Calculated properties

Dysprosium replacing barium in rhombohedral barium titanate was studied in r2SCAN with HSE06 band edges (remark: further charges may be stable), where its number of unpaired spins in the +1 charge state (4f electrons not counted) equals 0.00 and its number of unpaired spins in the 0 charge state (4f electrons not counted) equals 1.

Within r2SCAN with HSE06 band edges, Er on Sr's site in SrMgZnF6 (P-31c) is found to have a number of unpaired spins in the +1 charge state (4f electrons not counted) of 0.00, a number of unpaired spins in the 0 charge state (4f electrons not counted) of 1 and a number of unpaired spins in the -1 charge state (4f electrons not counted) of 0.00.

Within r2SCAN with HSE06 band edges, dysprosium replacing strontium in Sr₂MgTeO₆ (No. 12) (remark: further charges may be stable) is found to have a number of unpaired spins in the +1 charge state (4f electrons not counted) of 0.00 and a number of unpaired spins in the 0 charge state (4f electrons not counted) of 1.

Holmium replacing tellurium in ZnMoTeO₆ (No. 18) was studied in r2SCAN+rVV10 with HSE06 band edges, where its number of unpaired spins in the +1 charge state (4f electrons not counted) equals 0.00, its number of unpaired spins in the 0 charge state (4f electrons not counted) equals 1 and its number of unpaired spins in the -1 charge state (4f electrons not counted) equals 0.00.

Nd on Zn's site in ZnZrNb2O8 (P2) was studied in r2SCAN with HSE06 band edges (remark: further charges may be stable), where its number of unpaired spins in the +1 charge state (4f electrons not counted) equals 0.00 and its number of unpaired spins in the 0 charge state (4f electrons not counted) equals 1.

A praseodymium vacancy in BaPr₂Sc₂O₇ (No. 136) was studied in r2SCAN with HSE06 band edges (remark: further charges may be stable), where its number of unpaired spins in the +2 charge state (4f electrons not counted) equals 1, its number of unpaired spins in the +1 charge state (4f electrons not counted) equals 0.00, its number of unpaired spins in the 0 charge state (4f electrons not counted) equals 1, its number of unpaired spins in the -2 charge state (4f electrons not counted) equals 1 and its number of unpaired spins in the -3 charge state (4f electrons not counted) equals 0.00.

Samarium replacing copper in kiddcreekite Cu₆SnWS₈ was studied in r2SCAN with HSE06 band edges (remark: further charges may be stable), where its number of unpaired spins in the +2 charge state (4f electrons not counted) equals 0.00, its number of unpaired spins in the +1 charge state (4f electrons not counted) equals 1 and its number of unpaired spins in the 0 charge state (4f electrons not counted) equals 0.00.

Within r2SCAN with HSE06 band edges, magnesium replacing praseodymium in Pr₂MoB₂O₉ (No. 2) (crystallographic site 2i, (x, y, z) = (0.13, 0.42, 0.31)) is found to have a number of unpaired spins in the 0 charge state (4f electrons not counted) of 1 and a number of unpaired spins in the -1 charge state (4f electrons not counted) of 0.00.

Within r2SCAN+rVV10 with HSE06 band edges, a samarium vacancy in CsSmSiS₄ (No. 19) (remark: further charges may be stable) is found to have a number of unpaired spins in the +2 charge state (4f electrons not counted) of 1, a number of unpaired spins in the +1 charge state (4f electrons not counted) of 0.00, a number of unpaired spins in the -1 charge state (4f electrons not counted) of 0.00 and a number of unpaired spins in the -3 charge state (4f electrons not counted) of 0.00.

Within r2SCAN with HSE06 band edges, Sm on Ba's site in BaGeTeO6 (P312) is found to have a number of unpaired spins in the +1 charge state (4f electrons not counted) of 0.00, a number of unpaired spins in the 0 charge state (4f electrons not counted) of 1 and a number of unpaired spins in the -1 charge state (4f electrons not counted) of 0.00.

Within r2SCAN with HSE06 band edges, terbium replacing magnesium in MgGeTeO₆ (No. 163) (remark: further charges may be stable) is found to have a number of unpaired spins in the +1 charge state (4f electrons not counted) of 0.00 and a number of unpaired spins in the 0 charge state (4f electrons not counted) of 1.

Within r2SCAN with HSE06 band edges, Ca on Tb's site in TbPO4 (I41/amd) (remark: further charges may be stable) is found to have a number of unpaired spins in the 0 charge state (4f electrons not counted) of 1 and a number of unpaired spins in the -1 charge state (4f electrons not counted) of 0.00.